With LAK, we obtain for TiGe2TaO6 (P4/mmm, tetragonal) (remark: doubtful: it includes the strain energy of another functional's geometry) a ΔHf of -2.11 eV atom⁻¹.